First-principles data

pristine cobalt (0001) substrate, Mo atom (in C5MoO5; bonded to 5 C and O, and to 2 Co of the surface) of reacted Mo(CO)6 (split into C5MoO5 (on Co) and CO (on Co)), θ = 1.19 nm⁻² by r²SCAN ΔSCF on r²SCAN+rVV10 geometries (remark: not checked against measurements; other products may be lower; less sure for a transition metal in a compound) -> Mo 3d5/2 core-level shift vs. Mo bonded to 6 C in gaseous molybdenum hexacarbonyl (adsorbate-free surface work function added) -1.99 eV, initial-state part of the Mo 3d5/2 shift (relative to Mo bonded to 6 C in gaseous hexacarbonylmolybdenum, after adding the adsorbate-free surface's work function) 0.61 eV, final-state (screening) part of the Mo 3d5/2 shift (relative to Mo bonded to 6 C in gaseous hexacarbonylmolybdenum, after adding the adsorbate-free surface's work function) -2.60 eV
gaseous MoOClI, name: chloroiodooxomolybdenum by ωB97M-V without VV10//ωB97X-D3(BJ) (remark: not checked against measurements) -> mean electronic polarisability at zero frequency 13.6 Å^3
Ge_Ga with added H near the a-Al2O3/a-InGa3Zn2O8 interface, a-InGa3Zn2O8 side of interface 1, d = 2.1 Å by r²SCAN (remark: one site in one model; includes a wider rearrangement of the stack; not checked against measurements) -> H binding energy at fixed charge state q = +1 (free-atom reference, positive = bound) 1.88 eV, Eb(H) at EF = EV of a-InGa3Zn2O8 (vs. free H atom, Eb > 0 means bound) 4.48 eV, energy required to remove the H atom to a free atom, with the Fermi level at midgap of amorphous InGa3Zn2O8 3.63 eV, hydrogen binding energy (positive when bound, relative to the free atom) for EF at the bottom of the conduction band of amorphous InGa3Zn2O8 2.77 eV
gas-phase dissociative ionization e⁻ + SiH(NHtBu)2 → Si(NHtBu)2⁺ + H + 2 e⁻ by ωB97M-V//ωB97X-D3(BJ) (remark: not checked against measurements) -> thermochemical reaction threshold ΔE(0 K) 9.03 eV
anatase TiO2, Fe_Ti, charge -2, spin 2, about D2d symmetry, nucleus: Fe with 6 O at 2.04 to 2.11 Å, part of the defect and with the most spin by DD-PBE0 on HSE06 geometries -> local spin population from Voronoi analysis 3.788 electrons
an isolated pair of neutral Y and Mo atoms, lowest electronic state found, relative to the separate atoms by scalar-relativistic CCSD(T) (remark: not checked against measurements) -> interaction potential at an internuclear distance of 1.8 Å 1.855 eV, interaction potential at an internuclear distance of 2.2 Å -1.268 eV
amorphous SiO2 with one OH group to six Si (modelled as Si36O75H6), reaction Si-OH + HCl → Si-Cl + H2O of one molecule with one Si-OH bond, at one 1.62 Å bond picked as typical, with the attacked Si bonded to 4 O, and the leaving O to 1 H and 1 Si at an angle of 115° to the bond, in the product by r²SCAN+rVV10 (remark: the glass is a bond-switching model) -> net atomic charge on the attacked Si (Bader) 3.21 e, Bader charge on the Cl atom of the molecule -0.75 e
In2O3 in the amorphous state, O atom (of a hydroxyl; neighbours In at 2.17 Å (which has 5 O), In at 2.19 Å (5 O), In at 2.61 Å (6 O); H at 0.971 Å; 0.97 Å from the defect) at an O vacancy holding two H (charge +2; as one H on metal and a hydroxyl; the missing O was bonded to 4 In; nearest metals In at 1.9 Å, In at 2.2 Å, In at 2.3 Å, In at 2.5 Å and In at 3.7 Å) by HSE06 on r²SCAN geometries (remark: such values missed their lab check; a learned potential made the glass) -> nuclear quadrupole coupling constant C_Q of ¹⁷O -5.76 MHz, quadrupole asymmetry parameter η 0.87
uncovered Ir(111) surface, reaction MoO2Cl2 → MoO2Cl* + Cl* (dissociative adsorption), 1.02 nm² supercell by rev-vdW-DF2//r²SCAN+rVV10 (remark: r2SCAN+rVV10 missed its lab check on barriers; a higher saddle may lie on the way; the saddle covers only a later part of the step) -> E_act, measured from the start of the reaction coordinate 0.04 eV, apparent activation energy (TS relative to the separated reactants) -1.86 eV, reverse activation barrier Ea(rev) 0.16 eV
HF attack in water that cleaves the Si–N bond at the SiH-NH corner of a Si4(NH)6 cage (a model of silicon nitride with the other corners H-capped), 3 added explicit waters, c(etchant) = 1 mol/L, along the associative path by B3LYP-D4/C-PCM (remark: this method missed its lab check; ωB97M-V's Si-N barriers are far below those from measured etch rates) -> free energy difference at 25 °C between the two points that fix the ωB97M-V barrier (upper minus lower) 14.3 kJ/mol
reaction Al(dmap)(CH3)2* → Al(dmap)(CH3)* + CH3* on Al-terminated θ-CuAl2(001), dmap: 1-dimethylamino-2-propoxide by harmonic transition-state theory on RPBE//rev-vdW-DF2 -> log10(k1/s⁻¹), forward step, T = 200 °C 7.1, log10(k1/s⁻¹), forward step, T = 300 °C 8.0, log10(k1/s⁻¹), forward step, T = 400 °C 8.6, log₁₀(k_−1/s⁻¹), reverse step, per site with θ = 1 for each reacting adsorbate, T = 300 °C 3.2, common logarithm of the reaction probability per molecule striking the surface from the gas at 300 °C -9.6
amorphous In-Ga-Zn oxide (In:Ga:Zn = 5:1:6), O atom (bonded to 1 In and 3 Zn; 1.71 Å from the defect) at interstitial H (charge -1; as a hydroxyl; nearest metals Zn at 2.1 Å, In at 2.4 Å, Zn at 2.5 Å, Zn at 2.6 Å and Zn at 2.9 Å) by r²SCAN (remark: such values missed their lab check; a learned potential made the glass; the structure isn't a minimum in HSE06; it may ionize in a larger cell; metals trap two of the electrons, and in HSE06 such forms are almost never as stable as charge +1; includes a lasting rearrangement of the glass) -> nuclear quadrupole coupling constant C_Q of ¹⁷O 2.56 MHz, quadrupole asymmetry parameter η 0.74
Rh(cod) adsorbed on Rh(111), cod: 1,5-cyclooctadiene by optB88-vdW//rev-vdW-DF2 (remark: the same calculation in rev-vdW-DF2 missed its lab check) -> formation energy with Rh(s), CH4(g) and H2(g) as reference states 6.62 eV
bixbyite Y2O3, migration of the aluminum interstitial, path: the lowest for long-range travel, charge +3 by PBEsol (remark: not checked against measurements) -> lowest principal value of the migration dipole tensor, P_saddle − ⟨P_ground⟩ with the ground state averaged over its orientations (positive when it dilates the lattice) -11.5 eV, second-largest eigenvalue of the migration dipole tensor P_sad − ⟨Pgs⟩, ground state averaged over its orientations, positive sign for dilation -1.5 eV, maximum eigenvalue of the elastic dipole difference P_saddle − ⟨Pgs⟩, with ⟨ ⟩ the average over orientations (positive = expansive) 1.0 eV
rhombohedral Ga1 In1 O4 Zn1 (space group R3m, #160), Ge_In, ordered structure, +1 charge state, defect concentration 1×10²⁰ cm⁻³, electron-phonon scattering neglected by r²SCAN + T-matrix and Boltzmann transport (remark: this method missed its lab check on dopants that give free carriers; the defect's scattering is probably a little low; the real, disordered material conducts heat much less well) -> avg. phonon-defect relaxation rate 1/τ_def (f = 0.5 THz) 0.0076 ns⁻¹, avg. phonon-defect relaxation rate 1/τ_def (f = 1 THz) 0.11 ns⁻¹, avg. phonon-defect relaxation rate 1/τ_def (f = 1.5 THz) 0.55 ns⁻¹, avg. phonon-defect relaxation rate 1/τ_def (f = 2 THz) 1.4 ns⁻¹, avg. phonon-defect relaxation rate 1/τ_def (f = 3 THz) 33 ns⁻¹, avg. phonon-defect relaxation rate 1/τ_def (f = 4 THz) 47 ns⁻¹
non-crystalline SiO2 carrying 4.1 Si-CH3 terminations per nm² of surface, surface C atom (bonded to 3 H, and to F of the adsorbate; 2.0 Å below the adsorbate-free surface's top heavy atom) beside reacted ClF3 (split into ClF (with no bond to the surface), CH3F (with CH3 from the slab, with no bond to the surface) and F (on Si)), θ = 0.69 nm⁻² by PBEsol ΔSCF on r²SCAN+rVV10 geometries (remark: its lab check passed, but had no case like this; one small patch, and a learned potential made the glass; other products may be lower) -> BE(C 1s) relative to E_vac of the surface prior to adsorption (single-line experimental calibration) 291.60 eV
adsorbed SiH3(NiPr2) on a fluorinated monoclinic HfO2 (-111) surface carrying 18.3 F atoms per nm², adsorbed without dissociation, 0.76/nm² by HSE06-D3//r²SCAN+rVV10 (remark: not checked against measurements; the surface is metastable, as it has a lower form; a bond of the surface opens) -> binding energy to the surface (negative if bound) -1.05 eV
loss of iodine to the surface, cyclo[CH(SiI)CHCHCHCH]* → cyclo[CH(Si)CHCHCHCH]* + I*, on Ni-terminated δ-Ni2Si(100) (axes b < a < c) by optB88-vdW//rev-vdW-DF2 (remark: the same calculation in rev-vdW-DF2 missed its lab check) -> activation energy from the adsorbed reactant 0.12 eV
Si2N2O (space group Cmc21), F on O's site next to a vacancy of N, charge +1, spin 1/2, about C1 symmetry, nucleus: Si with 2 N at 1.72 to 1.73 Å, 2.65 Å from the atom with the most spin by DD-PBE0 on HSE06 geometries (remark: this charge is never the stable one; the isotropic part lacks core polarization) -> ²⁹Si isotropic hyperfine coupling constant 118 MHz, ²⁹Si dipolar hyperfine coupling T (A∥ = a_iso + 2T) -21.5 MHz
a-InZnO (In:Zn = 1:3), O atom (neighbours Zn at 1.95 Å (which has 4 O), Zn at 2.13 Å (4 O), In at 2.18 Å (5 O), In at 2.30 Å (6 O); 2.21 Å from the defect) at an O vacancy (charge +2; the missing O was bonded to 1 In and 4 Zn; nearest metals Zn at 2.0 Å, Zn at 2.0 Å, In at 2.3 Å, Zn at 2.8 Å and Zn at 2.9 Å) by r²SCAN with a full core hole (remark: such values missed their lab check; a learned potential made the glass) -> O K-edge absorption onset shift relative to the same atom without the defect 0.19 eV, O K-edge XAS centroid shift vs. the same atom in the defect-free structure 0.08 eV
the reaction (CH3)3CNH* → (CH3)3CN* + H* on Mo(321) by r²SCAN+rVV10//rev-vdW-DF2 (remark: not checked against measurements) -> ΔEr (each adsorbed species calculated separately) -0.65 eV
gaseous InCl2(NEt2), name: dichloro(diethylamido)indium by r²SCAN-D4//ωB97X-D3(BJ) (remark: not checked against measurements; the ion is at best metastable) -> adiabatic ionization potential 7.52 eV
aqueous cleavage of the Si-Si bond of SiH-Si under the dimer of a nine-atom cage cut from Si(100) and capped with H (a cluster model of silicon) by F⁻, 3 additional explicit water molecules, 1 M etchant, direct pathway without adduct formation by ωB97M-V/C-PCM//B3LYP-D4 (remark: this method missed its lab check; the change with temperature is unreliable) -> per-bond log10 TST rate (rate in s⁻¹) for 1 M etchant at T = 80 °C -6.0
Ag monomer on bare TiN(100) by r²SCAN+rVV10 (remark: the program warned about an electronic state) -> nearest-neighbour distance to Ti at the preferred adsorption site 2.88 Å, Δz from the clean surface's topmost atom, at the most stable binding site 2.40 Å, Bader charge q in the most favorable site -0.39 e, absolute Hirshfeld spin moment of the adatom at its most stable site 0.00 μ_B